{"formula": "polar orthorhombic HfO2 (space group Pca2_1) with 9.38% of the cations replaced by Sc and 9.38% by P", "case": "unstressed, one Hf26Sc3P3O64 SQS, uniform polarization inversion, SA-type oxygen displacement across the cation planes, Pbcm structure on the path", "xc": "LDA", "remark": "not checked against measurements", "ferroelectric switching barrier [meV per formula unit]": 144.6, "E_reversed − E_initial (dopants fixed in place) [meV per formula unit]": -1.4, "switched charge density along c divided by two (P_s) [μC/cm²]": 75.9}
{"formula": "polar orthorhombic (Pca21) Hf0.75Zr0.25O2 with Ti on 6.25% of the cation sites", "case": "stress-free, one quasi-random Hf23Zr7Ti2O64 cell, uniform polarization reversal with the polar and spacer layers swapping roles", "xc": "r2SCAN+rVV10", "remark": "not checked against measurements; another path to the same state is lower", "ferroelectric switching barrier [meV per formula unit]": 71.9}
{"formula": "vacancy-compensated Tb-doped Pca2₁ ZrO2, Tb on 6.25% of cation sites and vacancies on 1.56% of O sites", "case": "unstressed, one Zr30Tb2O63 SQS, uniform polarization inversion, SA-type oxygen displacement across the cation planes, Pbcm structure on the path", "xc": "r2SCAN", "remark": "not checked against measurements", "ferroelectric switching barrier [meV per formula unit]": 155.5, "E_reversed − E_initial (dopants fixed in place) [meV per formula unit]": 14.9, "switched charge density along c divided by two (P_s) [μC/cm²]": 68.5}
{"formula": "magnesium- and silicon-codoped wurtzite Al0.67Sc0.33N, with 8.33% and 8.33% of cation sites occupied, respectively", "case": "stress-free, one Al24Sc16Si4Mg4N48 SQS, most favourable unconstrained ferroelectric reversal path identified in a cell of 48 f.u.", "xc": "r2SCAN+rVV10", "remark": "not checked against measurements", "ferroelectric switching barrier [meV per formula unit]": 59.0}
{"formula": "polar orthorhombic (Pca21) ZrO2 with Y on 6.25% of the cation sites and H on 3.12% of the anion sites", "case": "stress-free, single Zr30Y2O62H2 special quasirandom structure, collective polarization reversal through the nonpolar tetragonal intermediate", "xc": "HSE06 on r2SCAN+rVV10 geometries", "remark": "not checked against measurements", "ferroelectric switching barrier [meV per formula unit]": 39.9}
{"formula": "ZrO2 in space group Pca2₁ (No. 29)", "case": "(011)-oriented film at -3% biaxial strain, lowest unconstrained polarization-switching path found for 32 formula units", "xc": "r2SCAN+rVV10", "remark": "not checked against measurements; the path passes a structure below both polar states", "ferroelectric switching barrier [meV per formula unit]": 10.7}
{"formula": "polar orthorhombic Hf0.5Zr0.5O2 (space group Pca2_1) with 12.5% of the cations replaced by Y and 6.25% by W", "case": "unstressed, one Hf13Zr13Y4W2O64 SQS, uniform polarization inversion, SA-type oxygen displacement across the cation planes, Pbcm structure on the path", "xc": "r2SCAN", "remark": "not checked against measurements", "ferroelectric switching barrier [meV per formula unit]": 178.5, "E_reversed − E_initial (dopants fixed in place) [meV per formula unit]": 2.7, "switched charge density along c divided by two (P_s) [μC/cm²]": 74.0}
{"formula": "polar orthorhombic Hf0.5Zr0.5O2 (space group Pca2_1) with 3.12% of the cations replaced by Si and 3.12% by Ce", "case": "stress-free, single Hf15Zr15SiCeO64 special quasirandom structure, collective polarization reversal through the nonpolar tetragonal intermediate", "xc": "HSE06 on r2SCAN+rVV10 geometries", "remark": "not checked against measurements; the tetragonal structure is distorted", "ferroelectric switching barrier [meV per formula unit]": 27.1}